Calculated properties

crystal & space group & experiment & theory & remark & bulk modulus K [GPa] \\
\hline
rhombohedral Cd₂HgSe₅Zn₂ & R3m, No. 160 & - & Stillinger-Weber (force field) & - & 58 \\
monoclinic AsInS & P2₁/m, No. 11 & - & PET-OMAD-S (machine-learned potential) & - & 60 \\
tetragonal GeHfZn₂ & P4/mmm, No. 123 & - & HSE06 hybrid DFT & - & 108 \\
tetragonal AsSc₂Se & P4/mmm, No. 123 & - & DFT-LDA & - & 100 \\
orthorhombic Ba₃SSe₂ & Immm, No. 71 & - & GGA-PBEsol & - & 42 \\
orthorhombic NbW₃ & Immm, No. 71 & - & GGA-PBEsol & - & 286 \\
monoclinic C₄HfNbTi₂ & P2/m, No. 10 & - & GGA-PBEsol & - & 274 \\
monoclinic AlN₆Sc₅ & P2/m, No. 10 & - & MACE-MPA-0 (machine-learned potential) & - & 210 \\
hexagonal FrGaTe₂ & P6₃/mmc, No. 194 & - & PET-MAD-S 1.6 (machine-learned potential) & - & 32 \\
orthorhombic Al₃As₂BSb₂ & Amm2, No. 38 & - & SevenNet-0 (machine-learned potential) & - & 72 \\
Hf2V3Cr & R-3m & - & MACE-MPA-0 (machine-learned potential) & doubtful: it relaxed to a cell whose proportions differ from the given one's by over 8% & 158 \\
tetragonal ordered Hg₀.₅Zn₀.₅Se & I-42d, No. 122 & - & MACE-MPA-0+D3(BJ) (machine-learned potential) & - & 54 \\
monoclinic AsSb₃Sn₄Sr₂ & Cm, No. 8 & - & GGA-PBEsol & - & 42 \\
hexagonal Al₂PtSc₆ & P-62m, No. 189 & - & GGA-PBEsol & - & 76 \\
monoclinic Br₂HK & C2/c, No. 15 & - & GGA-PBEsol & - & 9 \\
SrMo2Si2C & P4/mmm & - & HSE06 hybrid DFT & - & 157 \\
orthorhombic AuCaNi & Imma, No. 74 & - & GGA-PBEsol & - & 103 \\
cubic Cu₃Ir & Pm-3m, No. 221 & - & GGA-PBEsol & - & 219 \\
tetragonal Al₇Ca₂Cd & P4mm, No. 99 & - & PET-OMAD-S (machine-learned potential) & - & 56 \\
orthorhombic AlBa₂O₅Sc & Imma, No. 74 & - & GGA-PBEsol & - & 118 \\
hexagonal AsLa₂Ni₂Si & P-6m2, No. 187 & - & GGA-PBEsol & - & 104 \\
Mg3Cu2In & P4/mmm & - & HSE06 hybrid DFT & - & 54 \\
trigonal Fe₂O₆Sr & P-31m, No. 162 & - & SevenNet-0 (machine-learned potential) & not the ground state & 59 \\
monoclinic Ga₂In₂S₃Se & Cm, No. 8 & - & SevenNet-0+D3(BJ) (machine-learned potential) & - & 32 \\
Ag2PbSnCl6 & R3 & - & DFT-LDA & - & 29 \\
tetragonal Ag₂MgS₄Sn & P-42m, No. 111 & - & PET-OMAD-S (machine-learned potential) & - & 58 \\
rhombohedral ordered K₂S₀.₅Se₀.₅ & R-3m, No. 166 & - & GGA-PBEsol & - & 19 \\
cubic Co₃NPt & Pm-3m, No. 221 & - & PET-OMat-S (machine-learned potential) & - & 215 \\
AgGa2AsSe2 & I-4m2 & - & GGA-PBEsol & - & 62 \\
orthorhombic C₂CuLa & Amm2, No. 38 & - & PET-OMat-S (machine-learned potential) & - & 123 \\
BSi2As & I-42d & - & MACE-MPA-0 (machine-learned potential) & - & 79 \\
hexagonal diamond elemental silicon & P6₃/mmc, No. 194 & Si (Fd-3m): bulk modulus = 98.8 GPa (300 K) & r2SCAN meta-GGA & - & 97 \\